Computed values

Task: estimate the r²SCAN with HSE06's shift result for amorphous Si16As5Te56Se23 (remark: a learned potential made the glass; this method missed its lab check).
Answer: n (λ = 1550 nm) 3.313